Computed values

Task: estimate the rev-vdW-DF2 result for a (1 1 0)-oriented surface of CuAl₅ in Pmmm (thickness t = 11.2 Å).
Answer: work function 4.32 eV